Calculated properties

Compound, Space group, Theory, Remark, Calculated bandgap energy [eV]
HgNiSe2, P-3m1, r2SCAN+rVV10, without spin-orbit coupling, 0.06